First-principles data

| Crystal | Symmetry | Case | Method | Remark | Result |
|---|---|---|---|---|---|
| LaNiO<sub>6</sub>I | P312 | - | BLYP | - | maximum site-projected spin moment 1.559 μ_B |
| VO<sub>2</sub> (vanadium dioxide) | Cmcm | (001) biaxial strain, ε = +2.25% | HSE06 | - | maximum site-projected spin moment 1.820 μ_B |
| Mg2CrTaN4 | P2/m | -0.75% uniaxial strain along [100] | PBEsol | - | maximum site-projected spin moment 2.397 μ_B; ΔE vs. the undeformed cell 0.757 meV per atom; uniaxial stress (tension positive) -3.132 GPa |
| SO<sub>4</sub> | C2/c | - | r2SCAN+D3(BJ) | - | maximum site-projected spin moment 0.422 μ_B |
| Cs<sub>2</sub>LiCrH<sub>6</sub> | P-3m1 | magnetic moments reversed on every other (10-10) plane | SOGGA | - | maximum site-projected spin moment 2.857 μ_B; ΔE vs. ferromagnetic start -0.34 meV per Cr atom |
| Mn3B7O13Br | F-43c | spins parallel | PBEsol | - | maximum site-projected spin moment 4.063 μ_B |
| CrAsS<sub>4</sub> | C2/m | C2 starting geometry | r2SCAN+rVV10 | - | maximum site-projected spin moment 2.821 μ_B; relative energy E<sub>rel</sub> vs. the C2/m (form 1) polymorph 0.000 meV per atom |
| Ti<sub>3</sub>VO<sub>8</sub> | Immm | (100) biaxial strain, ε = -1.5% | HSE06 | - | maximum site-projected spin moment 0.985 μ_B |
| CuP<sub>2</sub>VS<sub>6</sub> | P2/c | - | M06-SX | not the ground state | maximum site-projected spin moment 1.997 μ_B |
| VPtAl | P6<sub>3</sub>/mmc | magnetic moments reversed on every other (0001) plane | PBEsol+SOC | doubtful | maximum site-projected spin moment 1.328 μ_B |
| Fe3Cu | Pm-3m | - | r2SCAN | - | maximum site-projected spin moment 2.844 μ_B |
| OsS<sub>2</sub>Br<sub>12</sub> | C2/m | pressure: 0.5 GPa | r2SCAN+rVV10 | - | maximum site-projected spin moment 1.291 μ_B |